Crystal	Space group	System	Theory	Remark	Result
orthorhombic scandium molybdate	-	-	r2SCAN+U	-	bulk elastic modulus 33 GPa
AlBa2Se3	C2/m	-	r2SCAN+rVV10	-	ρ_calc 4.37 g/cc; formation energy ΔE_cp relative to the most competing phases 112 meV/atom; cohesive energy (E_coh) 4.53 eV atom⁻¹
Sc3RbO5	R32	-	DFT-r2SCAN	-	ρ_calc 4.07 g/cc; formation energy ΔE_cp relative to the most competing phases 57 meV/atom; cohesive energy (E_coh) 6.41 eV atom⁻¹
SrTe	F-43m	-	DFT-r2SCAN	-	volume 51.6 Å³ per atom
Ni3Zr3Sb4	I-43d	-	DFT-r2SCAN	-	ρ_calc 8.27 g/cc; formation energy ΔE_cp relative to the most competing phases 17 meV/atom; cohesive energy (E_coh) 4.82 eV atom⁻¹
dolomite-type SrSnB2O6	-	-	r2SCAN+rVV10	-	bulk elastic modulus 122 GPa
ThNa6K2Te6	R-3	-	r2SCAN+rVV10	-	ρ_calc 3.98 g/cc; formation energy ΔE_cp relative to the most competing phases 17 meV/atom; cohesive energy (E_coh) 3.23 eV atom⁻¹
In2La3RbTe3	P3m1	-	r2SCAN+rVV10	-	net magnetization 0.00 Bohr magnetons per atom
KZr2N3	P-3m1	(0001) surface	DFT-r2SCAN	-	work function 1.62 eV
Al8Pd31IrLa4Ca4(100) surface	Pmmm	-	DFT-r2SCAN	-	surface formation energy 1.31 J/m²
Pr10Ge6O27(100) surface	P1	-	DFT-r2SCAN	may be polar	surface formation energy 1.39 J/m²
Ba3Re2O9	R-3m	-	DFT-r2SCAN	-	formation energy from the elements -2.51 eV atom⁻¹
Mg3Sc6Hf2Te16	P-3m1	-	DFT-HSE06	-	calculated min. direct gap 1.22 eV; calculated energy gap including spin-orbit interaction 0.82 eV
Nb31C32	Pm-3m	-	DFT-PBEsol	-	formation energy from the elements -0.55 eV atom⁻¹
Nb2TaBa2TlO10	Cmcm	-	DFT-r2SCAN	-	ρ_calc 6.77 g/cc; formation energy ΔE_cp relative to the most competing phases 12 meV/atom; cohesive energy (E_coh) 6.41 eV atom⁻¹
Ga3Be2Hg2Cu3Te10	C2	-	r2SCAN+rVV10	-	net magnetization 0.00 Bohr magnetons per atom